r²SCAN predicts that a Ga atom (neighbours O at 1.82, 1.85 and 1.86 Å; H at 1.67 Å; nearest metal Ga at 3.07 Å; 1.67 Å from the defect) at an O vacancy holding one H (charge 0; as H on metal; the missing O was bonded to 3 Ga; nearest metals Ga at 1.8 Å, Ga at 1.9 Å, Ga at 2.8 Å, Ga at 2.9 Å and Zn at 3.4 Å) in amorphous Ga-Zn oxide (Ga:Zn = 5:1) (remark: not checked against measurements; a learned potential made the glass; the structure isn't a minimum in HSE06; this method's Ga and In couplings were 30 to 70% too small in two measured radicals; the isotropic part lacks core polarization; this form is never the stable one in HSE06) has a Ga-69 isotropic HFCC of 365 MHz, a principal hyperfine parameter Aii(⁶⁹Ga), smallest by absolute value of 341 MHz, a principal value of A(⁶⁹Ga) with the second-largest magnitude of 343 MHz and a largest-magnitude principal value of the ⁶⁹Ga hyperfine tensor of 412 MHz.
r²SCAN predicts that a Ga atom (neighbours O at 1.87, 1.88, 1.91 and 2.05 Å; nearest metal Ga at 2.75 Å; 1.94 Å from the defect) at an O vacancy holding one H (charge 0; as H on metal; the missing O was bonded to 3 Ga; nearest metals Ga at 1.8 Å, Ga at 1.9 Å, Ga at 2.1 Å, Ga at 3.1 Å and Ga at 3.3 Å) in a-Ga₂O₃ (remark: not checked against measurements; a learned potential made the glass; this method's Ga and In couplings were 30 to 70% too small in two measured radicals; the isotropic part lacks core polarization; this form is never the stable one in HSE06) has a Ga-69 isotropic HFCC of 872 MHz, a principal hyperfine parameter Aii(⁶⁹Ga), smallest by absolute value of 839 MHz, a principal value of A(⁶⁹Ga) with the second-largest magnitude of 842 MHz and a largest-magnitude principal value of the ⁶⁹Ga hyperfine tensor of 936 MHz.